{"compound": "4H-SiC", "space_group": "P63mc", "system": "Ga on Si's site next to Mg on Si's site, 4H polytype, charge -1, Cs symmetry, local vibrational mode: the highest of 3, mostly of atoms other than the defect's Mg, in a phonon gap", "method": "r2SCAN", "remark": "its lab check passed, but had no case like this; the ground state's spin is unsure", "harmonic vibrational wavenumber [cm^-1]": 705, "harmonic wavenumber ν̃ of the ²⁶Mg-labelled defect (²⁶Mg replacing ²⁴Mg) [cm^-1]": 704, "harmonic wavenumber for ¹²C → ¹³C isotopic substitution at a site 2.05 Å from the Mg atom of the defect [cm^-1]": 691}
{"compound": "alpha-cristobalite SiO2 (101) surface carrying 4.9 × 10¹⁴ single silanols/cm²", "system": "band of the bend of OH bonded to Si (mixed with the Si-O stretch of OH bonded to Si; motion of the slab's own bonds; one mode per cell) at the reacting site before the step O-H* + Ir(MeCp)(chd) → O-Ir(chd)* + MeCpH (chd = 1,3-cyclohexadiene), cell covering 1.6 square nanometres", "method": "rev-vdW-DF2", "remark": "such values missed their lab check in r2SCAN+rVV10", "ω_harm [cm^-1]": 975}
{"compound": "ZrO2(001) (monoclinic, hydroxylated, 7.5 bridging OH/nm²)", "system": "band of the antisymmetric Zr-O stretch of OH bonded to two Zr (2 modes per cell) at the reacting site after the step O-H* + HfCl4 → O-HfCl3* + HCl, cell covering 1.1 square nanometres", "method": "PBEsol", "remark": "such values missed their lab check in r2SCAN+rVV10; the product may have lower forms; less sure, as it couples to atoms that were held", "intensity-weighted band centre (harmonic) [cm^-1]": 521}
{"compound": "rutile tin(IV) oxide", "system": "Sn-site Ga neighboring the H interstitial (Ga_{Sn}–H_{i}), charge 0, Cs symmetry, local vibrational mode: the highest of 4, mainly a stretch of O-H", "method": "RPBE at r2SCAN's lattice", "harmonic vibrational wavenumber [cm^-1]": 3266}
{"compound": "Ru(0001) with no preadsorbed species", "system": "band of the C-H stretch of CH bonded to two C and two Ru (one mode per cell) at the reacting site after the step RuCp2 → Ru(C5H5)* + C5H5*, cell covering 1.0 square nanometres", "method": "PBEsol", "remark": "such values missed their lab check in r2SCAN+rVV10; the product may have lower forms", "ω_harm [cm^-1]": 3025}
{"compound": "otherwise H-passivated (110) surface of Si", "system": "band of the antisymmetric B-H stretch of BH2 bonded to two Ge (one mode per cell) at the reacting site after the step B2H6(g) → BH3* + BH3(g) (at two bonded surface atoms (bare Ge and bare Ge)), cell covering 1.3 square nanometres", "method": "r2SCAN+rVV10", "remark": "the product may have lower forms", "ω_harm [cm^-1]": 2658, "anharmonic wavenumber estimated from a Morse potential [cm^-1]": 2556, "harmonic freq. (deuterated, H → D) [cm^-1]": 1992}
{"compound": "polar orthorhombic hafnium dioxide", "space_group": "Pca2_1", "system": "O-site C neighboring the H interstitial (C_{O}–H_{i}), charge +1, at a 3-fold site of O, C1 symmetry, local vibrational mode: the 3rd highest of 4, a bend or wag of H across its bond to C", "method": "HSE06 at r2SCAN's lattice", "harmonic vibrational wavenumber [cm^-1]": 898}
{"compound": "a-InGaZnO4 terminated by OH at an areal density of 6.9 nm⁻²", "system": "gain peak (mostly the umbrella of CH3 bonded to C) in the infrared difference spectrum (after less before, reacting groups only, field normal to the surface, 20 cm-1 line width) of the step O-H* + ZnEt2 → O-ZnEt* + C2H6, cell covering 1.2 square nanometres", "method": "r2SCAN+rVV10", "remark": "such values missed their lab check in r2SCAN+rVV10; one small patch, and a learned potential made the glass; noisy force constants; the product may have lower forms", "ω_harm [cm^-1]": 1392}
{"compound": "Ir(111) with no preadsorbed species", "system": "band of the symmetric C-H stretch of CH3 bonded to Si (3 modes per cell) at the reacting site before the step Cl* + SiMe3* → SiMe3Cl (earlier: SiMe3Cl dissociates at its bond to Cl), cell covering 1.0 square nanometres", "method": "PBEsol", "remark": "such values missed their lab check in r2SCAN+rVV10", "intensity-weighted band centre (harmonic) [cm^-1]": 2905}
{"compound": "magnesium monoxide", "space_group": "Fm-3m", "system": "Mg-site B neighboring Mg-site Li (B_{Mg}–Li_{Mg}), charge 0, Cs symmetry, local vibrational mode: the highest of 4", "method": "RPBE at r2SCAN's lattice", "remark": "its lab check passed, but had no case like this", "harmonic vibrational wavenumber [cm^-1]": 1183}
{"compound": "Mo(110) with no preadsorbed species", "system": "band of the symmetric stretch of H bonded to Mo and Si (mixed with the antisymmetric stretch of H bonded to Mo and Si; 2 modes per cell) at the reacting site after the step SiH2Cl2 → SiH2Cl* + Cl*, cell covering 1.1 square nanometres", "method": "PBEsol", "remark": "such values missed their lab check in r2SCAN+rVV10; the product may have lower forms", "intensity-weighted band centre (harmonic) [cm^-1]": 1553}
{"compound": "β-Si3N4(0001) with 6.0 NH2 and 6.0 NH per nm²", "system": "band of the Si-N stretch of NH2 bonded to Si (mixed with the motion of the slab's own bonds; one mode per cell) at the reacting site before the step N-H* + B2H6 → N-B2H5* + H2, 1.5 nm² cell", "method": "r2SCAN+rVV10", "remark": "such values missed their lab check in r2SCAN+rVV10", "ω_harm [cm^-1]": 839, "harmonic freq. (deuterated, H → D) [cm^-1]": 798}
{"compound": "bixbyite In2O3", "space_group": "Ia-3", "system": "interstitial O, charge -2, C3 symmetry, local vibrational mode: the highest of 3, 2-fold degenerate", "method": "PBEsol at r2SCAN's lattice", "remark": "its lab check passed, but had no case like this", "vibrational wavenumber in the harmonic approximation using a cell with 80 sites and a single k point [cm^-1]": 682}
{"compound": "zinc-blende ZnS(110) with 1 ML of H2S (one per surface Zn), one-third dissociated into SH and H", "system": "band of the bend of SH bonded to three Zn (the higher in wavenumber of 2 such; one mode per cell) at the reacting site before the step S-H* + HfCl4 → S-HfCl3* + HCl, cell covering 1.2 square nanometres", "method": "PBEsol", "ω_harm [cm^-1]": 617}
{"compound": "wurtzite gallium mononitride", "system": "Ga-site Mn neighboring a native N interstitial (Mn_{Ga}–N_{i}), charge -1, Cs symmetry, local vibrational mode: the highest of 3, mainly a stretch of N-N", "method": "PBEsol at r2SCAN's lattice", "harmonic vibrational wavenumber [cm^-1]": 1100}
{"compound": "hydroxylated α-Al2O3(0001) (15.3 bridging OH/nm²)", "system": "band of the torsion of CH3 bonded to Si (mixed with the skeletal bend at OH bonded to two Al; skeletal bend at Al bonded to six O; 4 modes per cell) at the reacting site before the step O-SiMe3* + Al2Me6 → O-Al2Me5* + SiMe4 (earlier: SiMe3(NMe2) binds at O-H and loses NMe2 as HNMe2), cell covering 1.4 square nanometres", "method": "PBEsol", "remark": "such values missed their lab check in r2SCAN+rVV10; less sure, as it couples to atoms that were held", "intensity-weighted band centre (harmonic) [cm^-1]": 328}